Calculated properties

DFT (r2SCAN) predicts that Fe5Ir3 in Cmmm, #65 has a largest atomic magnetic moment of 3.28 μB, a magnetization of 2.04 T, a magnitude of the spin polarization at the Fermi level of 37 % and a lowest energy among non-FM spin configurations, referenced to FM of 115 meV per magnetic atom.
r²SCAN+rVV10 with HSE06 band edges gives a cubic Ag(110) contact on monoclinic MgMoO4(110) (remark: this method failed a lab check: a barrier's change between two metals on one substrate) a Φ_Bn of 0.635 eV and a Φ_Bp of 4.48 eV.
r²SCAN+rVV10 predicts that a film of RuAl(110) on Al2O3(100) (β-gallia structure) has an interfacial distance of 2.57 angstrom.
r²SCAN+rVV10 with HSE06 band edges predicts that CH/phosphorene bilayer (remark: this method failed a lab check: barrier for holes) has a valence band lineup (phosphorene measured from CH) of 0.0286 eV.
DFT (r2SCAN) predicts that Li2CuSn in F-43m, #216 has a ΔE_f of -0.33 eV per atom.
r²SCAN+rVV10 gives a film of Hf(0001) on HfC(110) (rock salt type) an interfacial work of separation of 4.89 J/m^2, a work of adhesion (capped at twice the metal surface energy) of 4.33 J/m^2, a contact angle (CA) of 0 deg and an interfacial distance of 1.88 angstrom.
r²SCAN+rVV10 with HSE06 band edges gives a film of Rh(111) on ZrO2(−111) (baddeleyite structure) a Φ_Bn of 2.02 eV.
r²SCAN+rVV10 predicts that I4/mcm SrS2(112) on Fm-3m NaBr(100) has an interfacial work of separation of 0.394 J/m^2, a d_min (film–substrate) of 2.95 angstrom and an interface dipole potential step ΔV of 0.0857 eV.
DFT (r2SCAN) predicts that CdZnTe2(001) contacted by Sb has an interfacial energy of 0.621 J/m^2.
r²SCAN+rVV10 predicts that trigonal Ta2C(01-11) covered by trigonal Ta2N(11-2-1) has an interfacial work of separation of 5.62 J/m^2, a d_min (film–substrate) of 2.15 angstrom and a contact potential difference Φ(Ta2N) − Φ(Ta2C) of -0.219 eV.
r²SCAN+rVV10 gives a film of Cu3Au(111) on N-terminated Ta2N(11−21) (ε-Fe2N type) an interfacial work of separation of 2.03 J/m^2, a work of adhesion (capped at twice the metal surface energy) of 2.03 J/m^2, a contact angle (CA) of 75.7 deg and an interfacial distance of 1.50 angstrom.
r²SCAN+rVV10 with HSE06 band edges gives MoTe2 on PtSeTe a conduction band lineup (MoTe2 measured from PtSeTe) of -0.0652 eV.